With MACE-MPA-0 (machine-learned potential), we obtain for LiTiCo6C2 (P4/mmm) a lowest optical phonon at the zone centre (negative if imaginary) of 77.58 cm⁻¹.